DFT results

Calculations on the (010) surface of WSi2C3 (Imm2) (4.8 Å film) with HISS (remark: doubtful) yield an electron work function of 5.59 eV. With r2SCAN+D3(BJ)-ATM+SOC, we obtain for the (110) surface of WPt4 (I4/m) (13.2 Å film) an electron work function of 5.08 eV. With rMS-RPBEl, we obtain for the (010) surface of NbPdSi (Pnma) (3.7 Å film) an electron work function of 4.19 eV. Calculations on a (110) film of MgPd2Cu (about 11 Å thick, with Au for the outermost Cu) with vdW-DF yield an electron work function of 4.32 eV. Calculations on the (100) surface of SrScPt2Zn (I-4m2) (10.4 Å film) with PBEsol yield an electron work function of 3.55 eV. Calculations on the Ni3In (100) surface (I4/mmm) (7.5 Å film) with vdW-DF-C09 yield an electron work function of 4.53 eV. Calculations on the MoRuAl (110) surface (I4mm) (6.2 Å film) with r2SCAN yield an electron work function of 4.50 eV. Measurements on Ir (fcc, Fm-3m) find a work function of 5.27 eV. With HSE03, we obtain for the fcc Ir (311) surface (Fm-3m) (3.5 Å film) an electron work function of 5.15 eV. Calculations on a (110) film of MgLaNiAl (about 8 Å thick (on the ordered crystal's own axes), with Tl for the outermost Al) with r2SCAN yield an electron work function of 4.02 eV. Calculations on the In4GaTe5 (010) surface (Immm) (12.3 Å film) with PBEsol yield an electron work function of 4.40 eV. With HSE06, we obtain for the Mg4Au3As (10-10) surface (R-3m) (4.0 Å film) an electron work function of 4.08 eV. With HSE06, we obtain for the Ni5Cu4 (001) surface (I4/mmm) (7.0 Å film) (remark: doubtful: the cells may be in different spin or electronic states, so their differences needn't come from the stated change) an electron work function of 4.29 eV. Calculations on the (101) surface of Au3AgCu2 (P4/mmm) (10.9 Å film) with PBEsol yield an electron work function of 4.80 eV. Calculations on the Hf3ZrFe4 (110) surface (P4/mmm) (11.0 Å film) with WC yield an electron work function of 3.88 eV. With PBEsol+U, we obtain for a (110) film of LaPt (about 13 Å thick, with Sc for the outermost La) an electron work function of 4.06 eV. With r2SCAN, we obtain for the YZrBi (100) surface (I4/mmm) (6.4 Å film) an electron work function of 3.46 eV. With HSE06, we obtain for the La4YSe5 (001) surface (I4/m) (6.0 Å film) an electron work function of 2.68 eV. Calculations on the Pd6AlSn2 (10-10) surface (P-62m) (6.1 Å film) with SG4 yield an electron work function of 4.57 eV. With HSE06, we obtain for the Nb3Rh7 (100) surface (C2/m) (20.6 Å film) an electron work function of 4.02 eV. With WC, we obtain for a (110) film of AuZn2Ga (about 7 Å thick, with Hf for the outermost Au) an electron work function of 3.52 eV. Calculations on the MgY5Sc4 (110) surface (P4/mmm) (4.9 Å film) with r2SCAN yield an electron work function of 2.77 eV. With r2SCAN+SOC, we obtain for the HfAuIn (110) surface (I4/mmm) (9.5 Å film) an electron work function of 4.44 eV. Calculations on the ScZrIn (10-10) surface (P6_3/mmc) (4.3 Å film) with HSE06 yield an electron work function of 3.53 eV. Calculations on the Mn2Hg5 (100) surface (P4/mbm) (14.6 Å film) with HSEsol yield an electron work function of 4.17 eV. Calculations on the FeAl (001) surface (Imma) (12.3 Å film) with PBEsol yield an electron work function of 4.45 eV. With HSE06, we obtain for a (110) film of RhPtPd2Ga2 (about 7 Å thick (on the ordered crystal's own axes), with Al for the outermost Ga) an electron work function of 4.59 eV. With MS0, we obtain for a (110) film of CdO (about 11 Å thick, with Hg for the outermost Cd) an electron work function of 5.25 eV. Calculations on the AuCu2 (001) surface (I4_1/amd) (23.0 Å film) with r2SCAN+rVV10+SOC yield an electron work function of 4.84 eV. With LDA, we obtain for the CoNiCu3Al5 (110) surface (P4mm) (4.1 Å film) an electron work function of 4.84 eV. With BEEF-vdW, we obtain for a (110) film of Sc5NiAg4 (about 9 Å thick (on the ordered crystal's own axes), with Cu for the outermost Ag) an electron work function of 3.49 eV. Calculations on a (010) film of Ca2AlSi (about 11 Å thick (on the ordered crystal's own axes), with Sr for the outermost Ca) with LDA yield an electron work function of 2.18 eV. Calculations on the Fe4Ni (10-11) surface (R-3m) (4.2 Å film) with PBEsol yield an electron work function of 4.46 eV.